First-principles data

Crystal, Symmetry, Case, Method, Result
ordered W₀.₅Mo₀.₅S₂, -, "nanosheet, +0.75% uniaxial strain in its plane, at right angles to a shortest lattice vector", PBEsol, lattice constant a 3.139 Å; lattice constant b 5.487 Å; mean distance to the nearest neighbour 2.395 Å; height between the outermost atoms 3.119 Å; shortest distance from W to its first shell of neighbours 2.397 Å; longest distance from W to its first shell of neighbours 2.397 Å
Sn₂CSi, "P3m1, no. 156", at 4.5 GPa, PBE, lattice constant a 3.835 Å; lattice constant c 6.522 Å; density 5.546 g/cm³; mean distance to the nearest neighbour 2.296 Å; mean distance from the C site to its 4 nearest neighbours 2.275 Å
Ga₃In₂As₃Sb₂, "R3m, no. 160", -, LDA, lattice constant a 4.202 Å; lattice constant c 52.13 Å; density 5.669 g/cm³; mean distance to the nearest neighbour 2.546 Å
ordered Cd₀.₂₅Zn₀.₇₅O, "Cm, no. 8", -, PBEsol, lattice constant a 12.17 Å; lattice constant b 3.302 Å; lattice constant c 5.754 Å; density 6.048 g/cm³; mean distance to the nearest neighbour 1.992 Å; β of the conventional cell 117.7 °
Pt2Ni2GeSi3, Pm, -2% uniaxial strain along [100], PBEsol, lattice constant a 5.286 Å; lattice constant b 3.498 Å; lattice constant c 5.854 Å; density 10.19 g/cm³; mean distance to the nearest neighbour 2.339 Å; shortest distance from Pt to its first shell of neighbours 2.368 Å
Ta2VC3, I4/mmm, -, r²SCAN, lattice constant a 3.098 Å; lattice constant c 13.22 Å; density 11.74 g/cm³; mean distance to the nearest neighbour 2.147 Å; shortest distance from C to its first shell of neighbours 2.112 Å; longest distance from C to its first shell of neighbours 2.317 Å
WTa₂Ge₆, "C222, no. 21", -4.5% uniaxial strain along [100], PBE, lattice constant a 4.735 Å; lattice constant b 8.768 Å; lattice constant c 6.805 Å; density 11.54 g/cm³; mean distance to the nearest neighbour 2.653 Å; shortest distance from W to its first shell of neighbours 2.650 Å
L10 PdPt, -, -1% biaxial strain in the (001) plane, PBEsol, lattice constant a 2.724 Å; lattice constant c 3.955 Å; density 17.06 g/cm³; mean distance to the nearest neighbour 2.724 Å; shortest distance from Pt to its first shell of neighbours 2.724 Å; longest distance from Pt to its first shell of neighbours 2.761 Å